First-principles data

## Co5Ir2Ru3 in P3m1
PET-OMat-S (machine-learned potential) results
arithmetic mean of the Voigt and Reuss shear moduli: 125.4 GPa
isotropic Young's modulus in the Voigt–Reuss–Hill (VRH) scheme: 320.3 GPa
elastic modulus C11: 442.2 GPa
elastic modulus C12: 160.7 GPa
elastic modulus C13: 135.8 GPa
elastic modulus C33: 407.5 GPa

## Nb3S4Se4Ti in P3m1, at 6 GPa
vdW-DF-cx results
DOS near E_F (about ±0.4 eV): 0.609 states/eV per atom
max. atomic spin moment m_s: 0.002 μ_B

## Co3FeSc2 in R-3m, +0.8% biaxial strain in the (0001) plane
LDA results
magnetization M: 0.36 μ_B/atom

## AgAu in P2_1/m
HSE06 results
average volume per atom: 17.6 A^3/atom

## Au6MgPt in I4/mmm
MACE-MPA-0 (machine-learned potential) results
enthalpy of formation: -0.23 eV/atom

## KO8S2V in C2/m
rMGGAC results
magnetization M: 0.17 μ_B/atom

## Te4TiW in Cmm2
PBEsol+DMFT results
largest persistent d-electron local moment in the paramagnet: 0.125 μ_B
largest equal-time local magnetic moment of any d shell: 1.575 μ_B
mass enhancement m*/m: 1.049

## O4Sr3Zn in Amm2, on the lattice of Ba3ZnO4
evGW0@r2SCAN results
calculated smallest valence-to-conduction band gap at the same k-point: 3.168 eV
median photon energy hν for optical transitions: 8.686 eV

## Mo3TaTi2 in I4/mmm
HSE06 results
average volume per atom: 15.9 A^3/atom

## C4H4I2 in P-1
MS-PBEl results
calculated smallest valence-to-conduction band gap at the same k-point: 3.263 eV

## Ba2GaO4 in I4/mmm
LDA results
remark: doubtful: it includes the strain energy of another functional's geometry
enthalpy of formation: -2.56 eV/atom

## CoCr3 in Pm-3n
r2SCAN+SOC results
magnetization M: 0.65 μ_B/atom

## Sr2RhZn in Amm2
PBEsol results
DOS near E_F (about ±0.2 eV): 0.531 states/eV per atom
mean Fermi velocity ⟨v_F⟩: 4.116 10⁵ m/s
energy difference ΔE with respect to the R3m phase: 51.69 meV/atom

## NiO4V in P2/c
BLYP results
magnetization M: 0.17 μ_B/atom

## TaAlSi in P3112
HSE06 results
lowest q = 0 optical phonon frequency ν_opt (minus sign if imaginary): 92.17 cm^-1

## As2C2F12N2Te4 in P2_1/c, at 2 GPa
r2SCAN0 results
calculated smallest valence-to-conduction band gap at the same k-point: 2.881 eV